Computed values

Within WC, In1 Ir1 Mg1 Ti1 (F-43m) (remark: doubtful: it includes the strain energy of another functional's geometry) is found to have a formation energy of -0.42 eV per atom.

Within PBEsol+D3(BJ), Ag3 Te2 (P-3m1) is found to have a volume of 22.3 Å³ per atom.

Within PBEsol+U, Br1 P1 Zn2 (I-42d) is found to have a hole mass (harmonic mean over directions) of 0.786 m_e.

Within DFT-LDA, As1 Ca2 P1 S6 (R3) is found to have a volume of 22.6 Å³ per atom.

ordered Mg₀.₅Cd₀.₅S₀.₂₅Te₀.₇₅ (Cm) (pressurized to 0.5 GPa) was studied in DFT (PBEsol) (remark: doubtful), where its static dielectric constant equals 9.4.

Within DFT-LDA, CrF6 (R-3) (at 2 GPa) is found to have a volume of 10.3 Å³ per atom.

Hf1 Pd1 Te4 (P-3m1) was studied in PET-OMat-S (machine-learned potential), where its formation energy equals -0.55 eV per atom.

C1 Hf2 Se1 (R-3m) was studied in DFT (PBEsol), where its density of states within about 0.2 eV of the Fermi level equals 0.309 states/eV per atom, its mean Fermi velocity equals 3.661 10⁵ m/s, its shear modulus (Hill average) equals 101.7 GPa, its Young's modulus (Hill average) equals 253.5 GPa, its elastic constant C11 equals 304.4 GPa and its elastic constant C12 equals 91.58 GPa.